First-principles data

At the PBEsol level, hexagonal TiPdGe (space group P-62m, no. 189) (remark: doubtful) shows a DOS within ~0.2 eV of E<sub>F</sub> of 0.506 states/eV per atom. According to PBEsol, the (010) surface plane of monoclinic TaVF (space group Cm, no. 8) (7.6 Å film) has a DOS within ~0.2 eV of E<sub>F</sub> of 0.634 states/eV per atom. At the r²SCAN+rVV10 level, an atomically thin sheet of monoclinic NbSnS<sub>2</sub>Se<sub>2</sub> (space group Cm, no. 8) (2 layers) shows a DOS within ~0.2 eV of E<sub>F</sub> of 0.409 states/eV per atom. According to vdW-DF-C09, the (110) surface plane of vacancy-ordered double perovskite cesium hexachlorotungstate(IV) (space group Fm-3m, no. 225) (7.2 Å film) has a DOS within ~0.2 eV of E<sub>F</sub> of 1.560 states/eV per atom. At the PBE level, orthorhombic HfZrN (space group Pmn2<sub>1</sub>, no. 31) shows a DOS within ~0.2 eV of E<sub>F</sub> of 0.436 states/eV per atom. According to PBEsol, the (100) surface of Zr5CN4 (space group C2/m) (4.7 Å film) has a DOS within ~0.2 eV of E<sub>F</sub> of 0.488 states/eV per atom. According to r2SCAN, the (010) surface plane of monoclinic Ni<sub>2</sub>GeSi (space group P2<sub>1</sub>/m, no. 11) (3.4 Å film) has a DOS within ~0.2 eV of E<sub>F</sub> of 0.568 states/eV per atom. At the LDA level, ScZr2C3 (space group I4/mmm) shows a DOS within ~0.2 eV of E<sub>F</sub> of 0.321 states/eV per atom. At the PBEsol level, the (311) surface of Sr (space group Im-3m) (6.5 Å film) (remark: doubtful) shows a DOS within ~0.2 eV of E<sub>F</sub> of 1.221 states/eV per atom. At the r²SCAN+rVV10 level, the (001) surface plane of C49 zirconium disilicide (9.1 Å film) (remark: doubtful) shows a DOS within ~0.2 eV of E<sub>F</sub> of 0.308 states/eV per atom. At the PBE level, tetragonal niobium digermanide (NbGe<sub>2</sub>) (space group I4/mmm, no. 139) shows a DOS within ~0.2 eV of E<sub>F</sub> of 0.304 states/eV per atom and a mean carrier speed at the Fermi energy of 7.035 10⁵ m/s. At the PBE+D3 level, the (110) surface plane of cubic KTl<sub>2</sub>Bi (space group Fm-3m, no. 225) (5.8 Å film) (remark: doubtful) shows a DOS within ~0.2 eV of E<sub>F</sub> of 0.227 states/eV per atom. At the WC level, the (110) surface of TaVRu2 (space group P4/mmm) (10.3 Å film) shows a DOS within ~0.2 eV of E<sub>F</sub> of 1.051 states/eV per atom. According to PBEsol, the (010) surface of FeB-type TiSi (space group Pnma) (11.0 Å film) has a DOS within ~0.2 eV of E<sub>F</sub> of 0.583 states/eV per atom. At the r2SCAN level, the (010) surface of TaWMoP3 (space group Amm2) (9.7 Å film) shows a DOS within ~0.2 eV of E<sub>F</sub> of 0.609 states/eV per atom. At the PBE level, rock-salt ScSb (space group Fm-3m) shows a DOS within ~0.2 eV of E<sub>F</sub> of 0.180 states/eV per atom and a mean carrier speed at the Fermi energy of 6.593 10⁵ m/s. At the r2SCAN level, the (100) surface plane of monoclinic TiTaGe<sub>2</sub>Si<sub>2</sub> (space group C2, no. 5) (8.5 Å film) shows a DOS within ~0.2 eV of E<sub>F</sub> of 0.465 states/eV per atom. At the PBE level, the (11-20) surface plane of hexagonal niobium carbide (NbC) (space group P6<sub>3</sub>/mmc, no. 194) (7.8 Å film) shows a DOS within ~0.2 eV of E<sub>F</sub> of 0.412 states/eV per atom. At the PBEsol level, the (010) surface plane of monoclinic Pt<sub>3</sub>Ge (space group C2/m, no. 12) (11.7 Å film) shows a DOS within ~0.2 eV of E<sub>F</sub> of 0.605 states/eV per atom. According to PBE, a (111)-oriented film of cobalt disilicide (CoSi<sub>2</sub>) (about 9 Å thick) has a DOS within ~0.2 eV of E<sub>F</sub> of 0.643 states/eV per atom. According to LDA, the (010) surface of B33 ZrNi (space group Cmcm) (19.7 Å film) has a DOS within ~0.2 eV of E<sub>F</sub> of 0.839 states/eV per atom. According to BLYP, the (100) surface plane of tetragonal LiSc (space group P4/nmm, no. 129) (8.0 Å film) has a DOS within ~0.2 eV of E<sub>F</sub> of 1.157 states/eV per atom. According to PBEsol, a (001) film of NiSi (about 11 Å thick, with Ti for the outermost Ni) has a DOS within ~0.2 eV of E<sub>F</sub> of 0.559 states/eV per atom. According to PBEsol, the (110) surface plane of D03 Fe<sub>3</sub>Ni (4.0 Å film) has a DOS within ~0.2 eV of E<sub>F</sub> of 1.049 states/eV per atom, a spin polarisation in the vicinity of the Fermi level of -63.63 % and a max. atomic spin moment m<sub>s</sub> of 2.781 μ_B.